Simulation summary

The (11-20) surface of Co3Ni [R-3m] (3.7 Å film) was studied in MEAM (force field), where its surface energy per unit area equals 2.04 J m-2.